orthorhombic NbTa3Si2 (Fmm2) by r2SCAN meta-GGA (remark: doubtful) → Drude plasma energy (mean over directions) 3.303 eV